First-principles data

## C in place of O with additional H near the interface of amorphous SiO2 atop amorphous InGaZnO4 in model 2, 3.4 Å into the amorphous InGaZnO4 from interface 2
HISS results
remark: one site in one model; shallow levels aren't counted; the passivant doesn't stay bonded at the defect; includes a wider rearrangement of the stack
stable charge with the Fermi level at the VBM of amorphous InGaZnO4: 7 e
stable charge with the Fermi level at the CBM of amorphous InGaZnO4: -1 e

## oxygen interstitial close to the amorphous HfO2/amorphous InGaZnO4 interface, 4.5 Å into the amorphous InGaZnO4 from interface 2, bonded to 2 O at charge +2, bonded to 1 In + 2 Zn at charge -2
r²SCAN results
remark: one site in one model; shallow levels aren't counted; the defect moves or rebonds away from this site; its depth differs with its charge
stable charge with the Fermi level at the VBM of amorphous InGaZnO4: 1 e
stable charge with the Fermi level at the CBM of amorphous InGaZnO4: -2 e

## O-deficient site (V_O) with added Se close to the a-Al2O3/a-InGaZnO4 interface, 0.2 Å into the amorphous InGaZnO4 from interface 1
r²SCAN results
remark: one site in one model; shallow levels aren't counted; the passivant doesn't stay bonded at the defect; includes a wider rearrangement of the stack; a more oxidized form may be more stable; its depth differs with its charge
stable charge with the Fermi level at the VBM of amorphous InGaZnO4: 6 e
stable charge with the Fermi level at the CBM of amorphous InGaZnO4: 0.00 e